Calculated properties

We ran optB88-vdW on ordered PbS0.6Se0.4 in R-3m and found that its bulk modulus B_0 is 49 GPa.

When Ca2LaY in P4mm is calculated with HSE06, the bulk modulus B_0 is 22 GPa.

We ran PET-OMat-S (machine-learned potential) on W3NbC2N2 in Pmm2 and found that its bulk modulus B_0 is 355 GPa.

When Hf4Cr in I4/m is calculated with r²SCAN, the bulk modulus B_0 is 111 GPa.

We ran MACE-MPA-0 (machine-learned potential) on CaNiCN in P4/nmm and found that its bulk modulus B_0 is 128 GPa.

When CaMg5Se6 in C2/m is calculated with PBEsol, the bulk modulus B_0 is 62 GPa.

When Sr2SCl2 in R-3m is calculated with PET-OMat-S+D3(BJ) (machine-learned potential), the bulk modulus B_0 is 24 GPa.

When MgHg2Zn3Se6 in P3m1 is calculated with PBEsol, the bulk modulus B_0 is 55 GPa.

When ScTiCu in P4/nmm is calculated with PET-OMAD-S (machine-learned potential), the bulk modulus B_0 is 91 GPa.

When CoNi5 in P-62m is calculated with SevenNet-0 (machine-learned potential), the bulk modulus B_0 is 221 GPa.

We ran PBEsol+D3 on Ag3SF in R3 and found that its bulk modulus B_0 is 69 GPa.

When HfZr3Ti2N6 in P-3m1 is calculated with PBEsol, the bulk modulus B_0 is 275 GPa.

When Zr5Mo in Cmmm is calculated with PET-MAD-S 1.6 (machine-learned potential), the bulk modulus B_0 is 93 GPa.

When Cu3TaSe3Te in R3m is calculated with PET-OMAD-S+D3(BJ) (machine-learned potential), the bulk modulus B_0 is 44 GPa.

When Na2CuAsSe4 in I-42m is calculated with MACE-MPA-0 (machine-learned potential) (remark: doubtful: the cell is unstable against strain in DFT), the bulk modulus B_0 is 28 GPa.

We ran r²SCAN on NbPt3 in P4/mmm and found that its bulk modulus B_0 is 250 GPa.